DFT results

With HSE06, we obtain for monoclinic ordered Sn0.5Ge0.5Te [C2/m] (C2/m order) a calculated band gap of 0.42 eV.

Calculations on orthorhombic TiMo [Cmmm] (at 16 GPa) with rVV10 yield a density of states at the Fermi level of 1.069 states/eV per atom and a mean Fermi velocity of 4.885 10⁵ m/s.

With PBEsol, we obtain for tetragonal HfSnSe4 [P-4m2] (at 1 GPa) a lattice constant a of 4.537 Å, a lattice constant c of 6.979 Å, a density of 7.086 g/cm³, a mean distance to the nearest neighbour of 2.640 Å, a shortest distance from Hf to its first shell of neighbours of 2.588 Å and a longest distance from Hf to its first shell of neighbours of 2.588 Å.

Calculations on monoclinic ordered Zr0.5Ti0.5O2 [Pc] (-2.4% biaxial strain in the (010) plane) with LDA yield a mean electron effective mass of 2.04 m_e.

Calculations on orthorhombic KScHf2O6 [Amm2] with HSE06+D3(BJ) yield a calculated band gap of 5.22 eV.

With PET-OMat-S (machine-learned potential), we obtain for orthorhombic FeSb [Cmcm] (+1% biaxial strain in the (001) plane) an energy relative to the unstrained cell of 1.579 meV/atom and a mean in-plane stress, positive in tension of 1.400 GPa.

With PBEsol, we obtain for tetragonal YAlN2 [P4/mmm] a lowest optical phonon at the zone centre (negative if imaginary) of -308.8 cm⁻¹.

With LDA, we obtain for monoclinic ordered W0.5Mo0.5Te2 [Cm] (-1% biaxial strain in the (100) plane) a calculated band gap of 0.83 eV.

Calculations on HfTiSi2 [Cmmm] with LAK yield a calculated band gap of 0.00 eV.

With LDA, we obtain for tetragonal SeMoO6 [P4/mmm] (at 7.5 GPa) a calculated band gap of 0.00 eV.

With LDA, we obtain for L10-ordered MnGa (at 3 GPa) a lowest optical phonon at the zone centre (negative if imaginary) of 205.4 cm⁻¹.

With mBJ, we obtain for Pb2SnGeF8 [P4mm] a calculated smallest direct gap of 4.330 eV.

Calculations on MoReTe4 [P-6m2] with LDA yield a net magnetic moment of 0.00 μB/atom.

With PBEsol, we obtain for cubic Li8S3O [Pm-3m] (+0.75% biaxial strain in the (001) plane) a calculated smallest direct gap of 2.870 eV.

With PBEsol, we obtain for monoclinic SnWO5 [Pm] (remark: doubtful: the gap is so narrow that the bands may be inverted) a hole mass (harmonic mean over directions) of 2.118 m_e.

Calculations on monoclinic CSi3O8 [C2/m] with PBE (remark: without LO-TO splitting) yield a highest zone-center phonon frequency of 986 cm-1.